Within HSE12s, Rh3LiNa2S6 (No. 148) is found to have a bulk elastic modulus of 78 GPa.
Within DFT-HSE06, Ge at the Bi position (Ge_Bi) (next to 1 Sb and 5 Se) in Bi3SbSe3 (No. 11) (site fraction 1/12) (remark: doubtful: it includes the strain energy of another functional's geometry) is found to have an energy of substitution of 0.85 eV.
Within DFT-HSE06, the (110) facet of SrNaAs (No. 216) (7.6 Å thick) is found to have a conduction band minimum below the vacuum level of 2.70 eV.
Within DFT-PBEsol, AlRu2W (No. 225) is found to have a single-crystal elastic constant C44 of 127.7 GPa and a ν_H of 0.404.
The (101) surface of CrCo5Ga4 (P4/mmm) (8.3 Å film) was studied in optPBE-vdW, where its workfunction equals 4.39 eV.
In6GaBi (P4/mmm) was studied in vdW-DF3-opt1, where its density of states within about 0.4 eV of the Fermi energy equals 0.453 states/eV per atom.
Within HISS, the (001) surface of Ti3Zn2N (P4132) (8.4 Å film) is found to have a workfunction of 3.72 eV.
Within DFT-HSE06, the (101) surface of Y2Sc4Sn3O2 (I4/mmm) (12.8 Å film) (remark: doubtful: it includes the strain energy of another functional's geometry) is found to have an E_surf of 1.14 J m⁻².
The (101) facet of PdRh5 (No. 123) (10.4 Å thick) was studied in DFT-PBEsol, where its workfunction equals 4.88 eV.
Within AM05, Ti at the Sc position (Ti_Sc) in TaScMg2O6 (No. 146) (site fraction 1/4) (remark: doubtful: it includes the strain energy of another functional's geometry) is found to have an energy of substitution of 2.26 eV.
BaGe7P12 (No. 148) was studied in SevenNet-l3i5 (machine-learned potential), where its atomic volume equals 22.2 Å3/atom.
Within DFT-HSE06, Cu21Ir2Ag (No. 10) is found to have a calculated VBM–CBM gap of 0.00 eV.
The (100) surface of YAg2GaAl (P4/nmm) (4.1 Å film) was studied in DFT-r2SCAN, where its density of states within about 0.2 eV of the Fermi energy equals 0.758 states/eV per atom.
Bi at the Te position (Bi_Te) in Ga2S2Te (No. 109) (site fraction 1/8) was studied in r2SCAN+D3(BJ), where its net spin magnetization integrated over the cell equals 1 μ_B and its maximum local spin moment equals 0.360 μ_B.
AlPt2CaGe (No. 129) was studied in DFT-PBEsol, where its density of states within about 0.4 eV of the Fermi energy equals 0.522 states/eV per atom.
Within DFT-r2SCAN, the (010) surface of Au2Ag7Ga2 (C2/m) (12.0 Å film) is found to have a workfunction of 4.40 eV.